Calculations on GeSiC2 (space group R3m) (+1% uniaxial strain along [0001], other dimensions held) with HSE06 hybrid DFT yield a calculated smallest direct gap of 2.919 eV. Calculations on AgAuNa2Te2 (space group P-6m2) with r2SCAN+SOC yield a heat of formation of -0.60 eV per atom. Calculations on Br2GaI (space group P-1) (6 GPa) with r2SCAN+D3(BJ) yield a volume of 27.2 A^3/atom. With DFT (PBEsol), we obtain for HgK2Se4Sn (space group I-42m) (+3% (001) biaxial strain, out-of-plane dimension fixed) (remark: without LO-TO splitting) an ω_max(Γ) of 230 cm^-1. Calculations on CaN2Zr (space group R-3m) with HSEsol yield a calculated smallest direct gap of 2.075 eV. With HSE06 hybrid DFT, we obtain for rock-salt ScSe (+2% (001) biaxial strain, out-of-plane dimension fixed) a lowest q = 0 optical phonon frequency ν_opt (minus sign if imaginary) of 216.3 cm^-1. Calculations on MoPtAl2 (space group P4/mmm) (on the lattice of MoCuAl2) with TM yield a mean density of states in a window of roughly ±0.2 eV centred on E_F of 0.711 states/eV per atom and a mean carrier speed at the Fermi energy of 2.970 10⁵ m/s. With PET-OMAD-S (machine-learned potential), we obtain for AuInScZn (space group F-43m) a polycrystalline shear modulus in the Voigt-Reuss-Hill approximation of 19.70 GPa, a Young's modulus (Voigt–Reuss–Hill average) of 55.21 GPa, an elastic stiffness c11 of 99.64 GPa, an elastic stiffness c12 of 89.77 GPa, an elastic stiffness c44 of 44.75 GPa and an isotropic Poisson ratio (VRH) of 0.401. With DFT-LDA, we obtain for Ag2CdS2Se2Ti (space group Fmm2) a volume of 23.4 A^3/atom. Calculations on C6Si5Ti (space group R3) with PET-OMAD-S (machine-learned potential) yield a B_0 of 200 GPa. Calculations on zircon-type LuVO4 (space group I41/amd) (+2.4% biaxial strain in the (001) plane, other dimensions held) with HSE06 hybrid DFT yield a lowest q = 0 optical phonon frequency ν_opt (minus sign if imaginary) of 95.94 cm^-1. With SevenNet-0 (machine-learned potential), we obtain for CoMoW2 (space group Ama2) a volume of 14.8 A^3/atom.